Relaxed structures from a DFT study of these cases:
- MoO2Cl2 adsorbed on a full inhibitor layer of octylphosphonic acid (bound by OctPO3H2 → OctPO3H2*; 4.5 per nm²) on amorphous Al2O3 with 7.2 OH per nm²
- the reaction [C8H17O3P]H* + MoO2Cl2 → [C8H17O3P]MoO2Cl* + HCl at a full inhibitor layer of octylphosphonic acid (bound by OctPO3H2 → OctPO3H2*; 4.5 per nm²) on amorphous Al2O3 with 7.2 OH per nm²
- the reaction O-H* + MoO2Cl2 → O-MoO2Cl* + HCl at a full inhibitor layer of octylphosphonic acid (bound by OctPO3H2 → OctPO3H2*; 4.5 per nm²) on amorphous Al2O3 with 7.2 OH per nm²
- MoO2Cl2 adsorbed on a full inhibitor layer of octylphosphonic acid (bound by OctPO3H2 → OctPO3H2*; 4.5 per nm²), less one molecule per cell, on amorphous Al2O3 with 7.2 OH per nm²
- the reaction [C8H17O3P]H* + MoO2Cl2 → [C8H17O3P]MoO2Cl* + HCl at a full inhibitor layer of octylphosphonic acid (bound by OctPO3H2 → OctPO3H2*; 4.5 per nm²), less one molecule per cell, on amorphous Al2O3 with 7.2 OH per nm²
- the reaction O-H* + MoO2Cl2 → O-MoO2Cl* + HCl at a full inhibitor layer of octylphosphonic acid (bound by OctPO3H2 → OctPO3H2*; 4.5 per nm²), less one molecule per cell, on amorphous Al2O3 with 7.2 OH per nm²

They can include metastable forms and reference structures, such as a clean host or a free molecule. Learned potentials proposed many of the starting structures, and made any amorphous part.

A slab (Al36C40H109O76P5), relaxed in r2SCAN+rVV10 with the first 52 atoms held:
266
Lattice="10.3634 0 0 -0.0736 10.699 0 0 0 37.5" pbc="T T F"
H 0.559 4.656 6
H 9.607 0.713 6.199
H 5.632 10.403 6.731
O 0.467 5.129 6.829
O 9.748 10.666 6.761
H 9.216 6.821 7.071
O 5.081 10.394 7.52
H 5.85 3.325 7.611
H 1.074 0.032 7.696
O 8.667 6.339 7.703
O 9.895 2.857 7.856
O 7.309 9.059 7.923
O 7.394 1.112 8.008
O 5.21 2.731 8.013
O 2.407 3.369 8.13
Al 9.449 4.684 8.081
Al 1.776 5.05 8.104
O 2.843 6.349 8.106
Al 8.641 10.293 8.097
O 1.708 0.529 8.281
Al 1.059 2.227 8.485
Al 5.694 1.061 8.626
O 7.882 4.029 8.639
O 9.609 8.793 8.656
Al 8.473 2.212 8.85
Al 5.698 9.097 8.78
Al 8.071 7.672 8.858
O 3.776 9.044 9.201
Al 3.864 3.176 9.336
O 0.419 4.942 9.326
O 9.387 0.712 9.424
Al 3.141 7.388 9.432
O 4.031 1.361 9.509
O 6.329 7.542 9.528
Al 2.936 10.63 9.5
O 5.972 10.427 9.972
Al 6.879 4.149 10.114
O 0.801 2.328 10.245
O 5.134 4.168 10.174
Al 10.305 8.272 10.16
O 1.593 7.613 10.329
O 9.011 7.104 10.36
O 7.605 2.534 10.503
O 2.728 4.054 10.619
Al 0.226 0.58 10.739
O 4.096 6.629 10.674
Al 0.954 4.024 10.782
O 1.936 10.629 10.955
O 7.274 5.504 11.122
Al 5.875 6.843 11.183
O 9.971 9.604 11.252
Al 4.009 4.947 11.604
Al 5.953 10.125 11.63
Al 8.89 5.918 11.701
O 10.008 4.514 11.915
Al 8.056 1.834 12.11
Al 2.032 7.201 12.081
O 6.401 8.471 12.206
O 9.761 1.273 12.288
O 4.432 10.576 12.405
O 6.923 0.56 12.625
O 4.622 3.527 12.649
O 5.259 5.963 12.596
O 0.293 7.409 12.632
O 2.522 5.629 12.712
Al 2.624 10.362 12.658
Al 10.136 9.117 12.878
O 2.789 8.521 12.973
O 2.344 1.478 13.197
O 7.756 3.184 13.225
O 8.58 5.933 13.509
O 0.968 10.19 13.489
Al 0.585 1.217 13.686
Al 3.577 2.574 13.674
Al 6.069 3.424 13.739
Al 9.429 4.269 13.835
Al 7.108 8.579 13.885
O 8.854 8.663 13.946
Al 5.326 0.277 13.956
O 0.158 2.861 14.253
Al 5.168 6.232 14.273
Al 9.966 6.927 14.313
O 5.125 1.951 14.444
O 0.475 5.375 14.497
Al 2.235 5.483 14.604
O 2.903 3.807 14.743
O 3.646 10.147 14.724
O 3.602 6.765 14.849
O 6.522 7.223 14.811
Al 2.867 8.431 14.844
H 0.8 3.235 14.874
O 6 4.77 14.887
O 6.374 9.927 14.866
O 1.074 7.889 15.095
O 10.309 0.633 15.392
Al 7.519 5.779 15.436
H 3.393 0.021 15.468
O 8.54 4.276 15.524
H 10.279 10.371 15.475
H 9.313 0.937 15.628
H 3.321 3.672 15.651
O 8.008 1.342 15.909
O 9.022 6.877 15.905
H 1.022 7.704 16.042
O 2.793 1.369 16.224
H 8.783 7.777 16.18
Al 7.04 10.626 16.355
Al 8.185 2.942 16.577
O 2.212 5.453 16.605
H 1.96 1.338 16.719
O 2.858 8.708 16.694
H 3.367 1.941 16.765
O 4.01 3.701 17.04
O 8.247 9.467 17.018
H 5.748 3.483 17.114
O 6.887 5.948 17.209
O 6.652 3.263 17.438
H 9.517 5.818 17.449
H 5.29 5.913 17.518
O 5.95 0.189 17.646
P 3.259 4.915 17.567
H 7.954 8.698 17.743
H 8.817 10.097 17.652
O 9.366 2.747 17.864
O 4.368 6.025 17.894
H 0.22 8.578 17.904
P 2.528 8.887 18.163
O 9.143 5.642 18.336
H 0.998 7.04 18.275
H 6.599 2.7 18.362
O 1.113 1.671 18.487
P 7.708 6.305 18.47
O 9.389 0.264 18.62
H 1.574 0.777 18.622
H 4.022 7.406 18.605
C 0.961 8.097 18.554
O 2.424 10.31 18.65
O 7.771 7.793 18.697
P 9.926 1.656 18.782
H 1.884 3.675 18.93
O 3.675 8.236 19.026
H 3.656 0.389 19.094
P 5.856 0.667 19.126
C 2.496 4.558 19.133
O 4.373 1.037 19.421
O 6.681 1.899 19.417
H 1.812 5.364 19.398
H 6.862 4.471 19.732
H 4.332 3.678 19.867
C 7.059 5.526 19.938
H 5.744 9.14 19.893
C 0.538 8.292 20.019
H 7.348 9.85 19.995
H 9.815 8.186 20.076
H 6.102 6.006 20.164
C 6.29 10.036 20.197
C 3.493 4.266 20.254
H 0.757 9.324 20.302
C 9.699 2.191 20.477
H 8.644 2.466 20.571
H 10.302 3.093 20.631
H 3.908 5.209 20.63
H 2.263 7.208 20.743
H 8.989 5.214 20.828
H 0.739 6.348 20.935
H 2.479 2.54 21.005
C 1.208 7.338 21.005
C 8.037 5.676 21.107
H 9.478 0.198 21.241
H 8.246 6.737 21.279
H 0.748 0.821 21.384
C 2.857 3.491 21.399
C 10.054 1.098 21.484
C 6.061 10.329 21.679
H 1.988 4.043 21.785
H 5.002 10.554 21.854
H 6.698 0.524 21.974
H 4.723 2.721 22.121
H 7.26 3.995 22.211
H 5.921 8.255 22.221
C 7.542 5.04 22.398
C 1.132 7.827 22.443
H 7.538 8.921 22.366
C 3.833 3.216 22.532
H 1.604 8.817 22.505
C 6.477 9.146 22.544
H 6.631 5.547 22.741
H 0.084 7.971 22.737
C 9.77 1.5 22.925
H 8.722 1.819 23.008
H 4.178 4.167 22.958
H 9.513 4.593 23.11
H 2.855 6.726 23.103
H 2.932 1.387 23.211
H 0.014 2.374 23.194
H 1.333 5.9 23.39
C 1.816 6.886 23.426
C 8.612 5.101 23.479
C 3.24 2.353 23.636
H 8.905 6.148 23.639
H 9.376 10.187 23.609
H 0.724 0.067 23.844
C 10.035 0.369 23.909
H 2.323 2.823 24.017
C 6.242 9.372 24.031
H 5.191 9.645 24.192
H 5.126 1.667 24.412
H 6.835 10.232 24.37
H 6.01 7.291 24.514
H 7.896 3.445 24.655
H 7.639 7.897 24.746
C 4.198 2.112 24.794
C 8.202 4.488 24.809
C 1.805 7.4 24.857
C 6.579 8.155 24.881
H 2.256 8.401 24.887
H 4.485 3.075 25.237
H 7.32 5.01 25.198
H 0.765 7.531 25.188
C 9.701 0.724 25.35
H 3.377 0.233 25.443
H 8.648 1.031 25.414
H 10.201 4.013 25.439
H 3.581 6.392 25.524
H 10.289 1.598 25.657
C 9.322 4.538 25.84
H 2.101 5.487 25.791
C 2.535 6.493 25.839
C 3.623 1.209 25.879
H 9.639 5.58 25.984
H 9.323 9.391 25.987
H 2.672 1.628 26.233
H 0.577 9.996 26.281
C 9.88 10.277 26.32
C 6.291 8.356 26.362
H 5.238 8.639 26.49
H 5.539 0.639 26.708
H 6.878 9.206 26.736
H 5.999 6.281 26.844
H 8.611 2.903 27.038
C 4.577 1.028 27.051
H 7.642 6.847 27.075
C 8.952 3.933 27.188
C 6.59 7.129 27.213
C 2.473 7.012 27.268
H 2.903 8.015 27.339
H 4.766 1.983 27.549
H 8.098 4.477 27.607
H 1.438 7.076 27.613
H 8.502 0.149 27.799
H 4.184 0.334 27.797
H 0.611 3.41 27.77
C 9.495 10.595 27.758
H 3.017 6.365 27.961
H 10.105 0.794 28.087
C 10.114 3.955 28.171
H 0.078 4.978 28.367
H 9.279 8.531 28.384
C 6.302 7.353 28.691
H 0.498 9.224 28.73
C 9.791 9.442 28.707
H 5.253 7.616 28.845
H 9.848 3.5 29.126
H 6.908 8.171 29.087
H 6.514 6.463 29.285
H 9.472 9.661 29.727

A slab (Al36C40ClH108MoO78P5), relaxed in r2SCAN+rVV10 with the first 52 atoms held:
269
Lattice="10.3634 0 0 -0.0736 10.699 0 0 0 37.5" pbc="T T F"
H 0.559 4.656 6
H 9.607 0.713 6.199
H 5.632 10.403 6.731
O 0.467 5.129 6.829
O 9.748 10.666 6.761
H 9.216 6.821 7.071
O 5.081 10.394 7.52
H 5.85 3.325 7.611
H 1.074 0.032 7.696
O 8.667 6.339 7.703
O 9.895 2.857 7.856
O 7.309 9.059 7.923
O 7.394 1.112 8.008
O 5.21 2.731 8.013
O 2.407 3.369 8.13
Al 9.449 4.684 8.081
Al 1.776 5.05 8.104
O 2.843 6.349 8.106
Al 8.641 10.293 8.097
O 1.708 0.529 8.281
Al 1.059 2.227 8.485
Al 5.694 1.061 8.626
O 7.882 4.029 8.639
O 9.609 8.793 8.656
Al 5.698 9.097 8.78
Al 8.473 2.212 8.85
Al 8.071 7.672 8.858
O 3.776 9.044 9.201
Al 3.864 3.176 9.336
O 0.419 4.942 9.326
O 9.387 0.712 9.424
Al 3.141 7.388 9.432
O 4.031 1.361 9.509
O 6.329 7.542 9.528
Al 2.936 10.63 9.5
O 5.972 10.427 9.972
Al 6.879 4.149 10.114
O 0.801 2.328 10.245
O 5.134 4.168 10.174
Al 10.305 8.272 10.16
O 1.593 7.613 10.329
O 9.011 7.104 10.36
O 7.605 2.534 10.503
O 2.728 4.054 10.619
Al 0.226 0.58 10.739
O 4.096 6.629 10.674
Al 0.954 4.024 10.782
O 1.936 10.629 10.955
O 7.274 5.504 11.122
Al 5.875 6.843 11.183
O 9.971 9.604 11.252
Al 4.009 4.947 11.604
Al 5.912 10.128 11.635
Al 8.886 5.905 11.697
O 10.007 4.499 11.916
Al 8.051 1.832 12.087
Al 2.068 7.2 12.079
O 6.396 8.464 12.151
O 9.748 1.291 12.25
O 4.405 10.629 12.435
O 6.887 0.608 12.587
O 5.262 5.923 12.568
O 4.574 3.523 12.688
O 2.533 5.61 12.724
O 0.337 7.42 12.66
Al 2.605 10.389 12.727
Al 10.138 9.108 12.87
O 2.832 8.512 12.979
O 7.77 3.165 13.23
O 2.267 1.509 13.304
O 8.6 5.92 13.512
O 0.927 10.197 13.525
Al 0.437 1.179 13.719
Al 3.549 2.574 13.716
Al 6.077 3.404 13.718
Al 9.438 4.241 13.839
Al 7.077 8.62 13.87
Al 5.399 0.28 13.962
O 8.862 8.665 13.953
Al 5.206 6.175 14.246
Al 10.024 6.927 14.318
O 0.123 2.814 14.37
O 0.484 5.348 14.432
O 5.113 1.958 14.48
Al 2.229 5.484 14.608
O 6.555 7.181 14.687
O 3.485 10.197 14.698
H 0.869 3.236 14.815
O 3.646 6.667 14.844
Al 3.015 8.382 14.824
O 6.3 9.859 14.77
O 2.862 3.749 14.903
O 6.032 4.727 14.854
H 9.247 10.283 14.965
O 9.607 0.509 15.078
O 1.248 7.866 15.177
Al 7.568 5.796 15.286
O 8.558 4.301 15.519
H 3.223 10.652 15.525
H 8.933 0.946 15.731
H 2.95 3.545 15.856
O 9.078 6.884 15.881
H 1.214 7.525 16.084
H 8.757 7.76 16.141
H 5.435 1.96 16.177
O 1.945 5.604 16.535
O 7.991 1.569 16.729
O 3.656 8.483 16.684
Al 8.437 3.23 16.866
O 6.779 6.043 17
O 5.39 1.741 17.133
H 4.187 6.598 17.139
O 3.382 0.232 17.311
H 4.5 1.287 17.255
H 6.658 4.627 17.517
O 7.483 8.33 17.573
H 6.229 9.097 17.555
O 4.18 5.794 17.695
H 9.338 6.278 17.662
P 3.951 9.62 17.669
O 5.568 9.885 17.732
P 2.725 5.171 17.76
Al 6.871 0.839 17.907
O 9.85 3.567 17.913
O 2.9 3.664 17.891
O 7.064 3.788 17.875
P 7.383 6.911 18.104
H 8.085 9.54 18.348
O 8.8 6.321 18.482
O 8.084 10.46 18.708
H 1.83 3.047 18.807
H 6.845 3.779 18.904
H 1.952 6.951 19.057
H 0.894 5.586 19.165
C 1.946 5.868 19.205
H 2.337 8.988 19.183
H 3.905 2.977 19.257
P 10.06 3.096 19.35
H 5.413 7.092 19.289
C 3.422 9.101 19.304
O 6.314 1.361 19.531
O 1.186 2.743 19.544
H 3.818 8.106 19.524
O 9.161 1.866 19.595
C 6.422 6.803 19.588
H 6.349 5.748 19.862
Cl 10.076 8.636 19.859
H 3.416 0.377 20.129
O 4.163 2.581 20.123
O 6.399 3.791 20.209
Mo 9.391 0.072 20.377
P 5.71 2.461 20.401
H 8.42 4.33 20.409
H 9.913 5.236 20.43
C 3.685 10.089 20.442
C 2.581 5.501 20.549
H 3.654 5.728 20.53
H 6.877 8.702 20.522
C 9.495 4.245 20.587
H 4.763 10.166 20.62
H 2.505 4.424 20.715
C 6.897 7.637 20.774
O 0.529 0.511 21.027
H 7.936 7.394 21.014
H 2.03 7.326 21.532
H 1.907 9.484 21.474
H 0.833 6.081 21.661
C 1.914 6.252 21.692
H 4.975 7.562 21.738
C 2.946 9.714 21.728
O 8.281 10.647 21.701
C 9.725 3.768 22.023
C 6.026 7.387 21.999
C 5.852 2.008 22.115
H 9.416 2.724 22.139
H 3.372 8.803 22.162
H 5.52 0.98 22.254
H 2.815 1.077 22.262
H 6.93 2.01 22.311
H 0.429 3.799 22.266
H 6.095 6.328 22.279
C 3.021 0.128 22.77
H 5.403 4.004 22.802
H 7.862 4.515 22.783
H 9.157 5.694 22.802
H 4.049 2.896 22.893
H 6.365 9.318 22.882
C 8.932 4.636 22.994
C 5.129 2.973 23.052
C 2.415 5.894 23.084
H 4.016 0.215 23.222
H 3.496 6.071 23.155
C 6.412 8.264 23.181
H 2.271 4.822 23.272
H 7.463 8.081 23.438
H 0.935 10.5 23.453
H 1.858 7.778 23.929
C 1.931 10.638 23.889
H 0.604 6.572 24.022
C 1.686 6.717 24.139
H 4.497 8.28 24.169
H 1.825 2.045 24.3
C 5.542 8.043 24.41
H 2.161 9.725 24.449
C 5.453 2.702 24.514
C 9.209 4.326 24.457
H 6.536 2.8 24.671
H 8.976 3.274 24.666
H 10.283 4.441 24.652
H 5.555 6.979 24.682
H 5.207 1.661 24.756
C 1.985 1.112 24.86
H 8.632 6.277 25.147
H 4.978 4.673 25.231
H 7.349 5.086 25.23
H 2.972 1.207 25.332
H 3.637 3.55 25.297
H 6.03 9.929 25.33
C 8.425 5.228 25.401
H 10.295 0.997 25.483
C 4.717 3.633 25.466
C 2.073 6.424 25.579
C 5.982 8.869 25.611
H 3.156 6.538 25.703
H 1.851 5.375 25.819
C 0.925 0.997 25.947
H 7.005 8.584 25.889
H 1.613 8.376 26.343
H 1.023 0.028 26.449
H 0.27 7.259 26.402
H 0.941 3.096 26.495
H 4.056 9.033 26.549
C 1.352 7.336 26.566
C 5.068 8.705 26.818
C 5.028 3.352 26.929
C 8.74 5 26.872
C 1.024 2.117 26.974
H 9.818 5.126 27.035
H 6.115 3.392 27.08
H 8.516 3.959 27.14
H 4.986 7.639 27.06
H 4.726 2.325 27.174
H 1.989 2.086 27.49
H 8.187 6.976 27.505
H 4.622 5.35 27.603
H 0.238 2.051 27.729
H 6.901 5.795 27.65
H 3.266 4.259 27.775
C 7.979 5.94 27.798
H 5.643 10.536 27.83
C 4.355 4.323 27.888
C 1.677 7.028 28.02
C 5.553 9.467 28.043
H 2.747 7.137 28.213
H 1.405 6 28.273
H 6.538 9.11 28.356
H 1.143 7.692 28.703
H 4.871 9.352 28.888
C 4.738 4.093 29.343
C 8.334 5.744 29.265
H 5.831 4.07 29.424
H 9.391 5.96 29.441
H 8.155 4.712 29.578
H 4.39 3.102 29.657
H 7.746 6.396 29.915
H 4.557 6.149 29.998
H 3.092 5.196 30.23
C 4.183 5.16 30.277
H 4.468 4.977 31.315

A slab (Al36C40ClH108MoO78P5), relaxed in r2SCAN+rVV10 with the first 52 atoms held:
269
Lattice="10.3634 0 0 -0.0736 10.699 0 0 0 37.5" pbc="T T F"
H 0.559 4.656 6
H 9.607 0.713 6.199
H 5.632 10.403 6.731
O 0.467 5.129 6.829
O 9.748 10.666 6.761
H 9.216 6.821 7.071
O 5.081 10.394 7.52
H 5.85 3.325 7.611
H 1.074 0.032 7.696
O 8.667 6.339 7.703
O 9.895 2.857 7.856
O 7.309 9.059 7.923
O 7.394 1.112 8.008
O 5.21 2.731 8.013
O 2.407 3.369 8.13
Al 9.449 4.684 8.081
Al 1.776 5.05 8.104
O 2.843 6.349 8.106
Al 8.641 10.293 8.097
O 1.708 0.529 8.281
Al 1.059 2.227 8.485
Al 5.694 1.061 8.626
O 7.882 4.029 8.639
O 9.609 8.793 8.656
Al 8.473 2.212 8.85
Al 5.698 9.097 8.78
Al 8.071 7.672 8.858
O 3.776 9.044 9.201
Al 3.864 3.176 9.336
O 0.419 4.942 9.326
O 9.387 0.712 9.424
Al 3.141 7.388 9.432
O 4.031 1.361 9.509
O 6.329 7.542 9.528
Al 2.936 10.63 9.5
O 5.972 10.427 9.972
Al 6.879 4.149 10.114
O 0.801 2.328 10.245
O 5.134 4.168 10.174
Al 10.305 8.272 10.16
O 1.593 7.613 10.329
O 9.011 7.104 10.36
O 7.605 2.534 10.503
O 2.728 4.054 10.619
Al 0.226 0.58 10.739
O 4.096 6.629 10.674
Al 0.954 4.024 10.782
O 1.936 10.629 10.955
O 7.274 5.504 11.122
Al 5.875 6.843 11.183
O 9.971 9.604 11.252
Al 4.009 4.947 11.604
Al 5.954 10.104 11.629
Al 8.888 5.924 11.69
O 10.002 4.515 11.897
Al 8.058 1.818 12.095
Al 2.045 7.199 12.098
O 6.41 8.455 12.207
O 9.766 1.271 12.285
O 4.441 10.552 12.427
O 6.924 0.545 12.622
O 4.595 3.53 12.648
O 5.257 5.971 12.608
O 0.308 7.41 12.625
O 2.536 5.621 12.731
Al 2.63 10.355 12.655
Al 10.145 9.112 12.878
O 2.793 8.528 13.003
O 7.737 3.179 13.166
O 2.385 1.461 13.264
O 8.575 5.945 13.479
O 0.969 10.199 13.477
Al 0.606 1.223 13.677
Al 3.596 2.593 13.715
Al 6.07 3.436 13.689
Al 9.447 4.276 13.78
Al 5.384 0.276 13.949
Al 7.128 8.526 13.887
O 8.866 8.634 13.936
O 0.183 2.876 14.187
Al 5.16 6.219 14.302
Al 9.958 6.94 14.309
O 5.155 1.95 14.429
O 0.472 5.376 14.46
Al 2.222 5.483 14.649
O 2.908 3.781 14.841
O 6.531 7.195 14.836
O 3.715 10.133 14.782
H 0.745 3.227 14.89
O 5.989 4.741 14.863
O 3.595 6.771 14.875
Al 2.863 8.43 14.891
O 6.439 9.91 14.864
O 1.071 7.91 15.091
O 0.099 0.707 15.436
O 8.522 4.205 15.402
Al 7.546 5.746 15.4
H 0.102 10.454 15.58
H 3.475 10.622 15.591
H 9.487 0.99 15.68
H 3.266 3.697 15.782
O 8.099 1.327 15.9
O 9.035 6.811 15.878
H 0.953 7.821 16.045
Al 7.234 10.551 16.297
Al 8.013 2.959 16.467
H 9.541 6.32 16.541
O 2.097 5.538 16.6
O 2.784 8.841 16.75
O 3.62 1.18 17.048
O 8.52 9.509 16.99
H 5.584 3.581 17.085
H 4.557 0.968 17.184
H 3.56 2.163 17.179
O 6.345 2.965 17.203
O 7.078 5.563 17.16
O 3.796 3.799 17.262
H 8.214 8.644 17.532
H 8.973 10.136 17.642
P 3.13 5.127 17.653
H 0.181 8.813 17.688
O 6.155 10.688 17.703
O 4.303 6.146 17.812
O 9.074 3.067 17.878
H 2.821 0.297 18.06
H 6.339 2.588 18.154
H 0.686 7.219 18.206
P 2.439 8.842 18.244
O 0.974 2.312 18.298
H 9.281 4.734 18.317
H 4.023 6.982 18.328
P 7.678 6.191 18.404
O 7.704 7.688 18.434
O 9.204 5.692 18.528
C 0.749 8.282 18.455
O 9.452 0.621 18.572
P 9.849 2.045 18.747
O 2.323 10.368 18.728
H 1.641 2.03 18.96
O 3.408 8.112 19.12
P 6.293 0.363 19.206
H 1.599 4.216 19.179
C 2.295 5.052 19.239
H 1.687 5.953 19.304
O 6.542 1.823 19.431
O 4.814 0.011 19.686
H 6.726 4.433 19.664
H 9.396 8.476 19.689
C 6.822 5.514 19.817
H 5.809 5.922 19.781
C 0.111 8.564 19.823
H 6.934 8.953 19.923
H 8.234 10.127 19.867
H 0.312 9.603 20.099
C 7.208 9.973 20.195
O 2.682 1.968 20.262
C 9.562 2.638 20.418
H 8.475 2.78 20.434
H 3.932 4.165 20.358
H 10.015 3.633 20.505
C 3.175 4.947 20.485
H 3.709 5.893 20.623
H 0.213 6.614 20.704
Mo 3.627 0.724 20.926
C 0.508 7.637 20.961
H 1.596 7.629 21.086
H 8.489 5.371 21.187
C 7.488 5.814 21.154
H 7.633 6.896 21.247
H 9.674 0.707 21.364
H 1.711 3.767 21.516
C 9.96 1.74 21.584
H 0.681 1.738 21.716
C 2.332 4.644 21.722
C 7.083 10.222 21.708
H 6.926 0.571 21.918
H 1.641 5.47 21.9
O 4.624 1.506 22.025
H 5.09 9.376 21.969
H 6.479 4.227 22.198
H 9.119 7.878 22.197
H 8.065 10.038 22.151
Cl 2.314 10.085 22.242
C 6.657 5.304 22.322
H 5.667 5.774 22.283
C 10.201 8.034 22.275
H 6.388 8.274 22.298
H -0.035 9.11 22.438
C 6.087 9.321 22.425
H 8.204 2.248 22.71
H 3.875 3.589 22.773
C 9.287 2.191 22.876
C 3.136 4.37 22.984
H 9.606 3.214 23.115
H 3.713 5.261 23.255
H 0.084 6.223 23.416
C 0.36 7.282 23.492
H 1.459 7.306 23.495
H 8.298 5.149 23.715
C 7.283 5.566 23.684
H 9.34 0.239 23.775
H 1.361 3.447 23.795
H 7.399 6.649 23.829
C 6.002 9.654 23.906
H 5.761 0 24.022
C 9.561 1.275 24.06
C 2.268 3.939 24.169
H 0.267 1.294 24.311
H 4.044 8.848 24.29
H 7.01 9.591 24.339
H 5.348 7.704 24.55
H 3.148 2.028 24.598
H 6.414 3.893 24.715
H 1.92 4.819 24.723
H 5.426 5.337 24.744
C 5.06 8.754 24.693
C 6.462 4.985 24.826
C 10.213 7.844 24.813
H 9.118 7.934 24.778
H 0.23 8.867 24.942
H 7.669 1.659 24.991
C 2.97 2.977 25.123
C 8.728 1.635 25.283
H 3.963 3.365 25.383
H 8.973 2.656 25.61
H 10.198 5.989 25.892
H 1.332 6.885 26.038
C 0.242 7 26.018
H 1.133 2.509 26.139
H 8.603 10.347 26.101
C 6.991 5.337 26.207
C 5.046 9.076 26.181
H 8.038 5.021 26.297
H 6.995 6.43 26.323
H 4.827 10.143 26.319
C 8.894 0.668 26.446
C 2.178 2.714 26.399
H 2.675 0.62 26.649
H 3.035 8.437 26.561
H 6.052 8.919 26.597
H 9.943 0.656 26.773
H 4.238 7.185 26.802
H 2.164 3.628 27.005
C 4.037 8.251 26.967
C 2.736 1.555 27.214
H 6.216 3.622 27.243
H 5.125 4.992 27.216
H 6.952 1.018 27.286
C 6.179 4.714 27.336
C 10.125 7.591 27.335
H 9.036 7.689 27.343
H 3.788 1.72 27.464
H 0.182 8.589 27.492
C 7.994 0.997 27.629
H 8.217 2.01 27.983
H 2.189 1.415 28.15
H 0.045 6.971 28.187
H 7.805 9.692 28.447
C 4.051 8.558 28.458
H 3.811 9.609 28.641
C 6.669 5.136 28.713
C 8.134 0.005 28.775
H 6.616 6.223 28.827
H 7.711 4.842 28.864
H 5.038 8.366 28.887
H 3.327 7.949 29.003
H 9.087 10.677 29.148
H 6.075 4.688 29.511
H 7.48 0.258 29.611
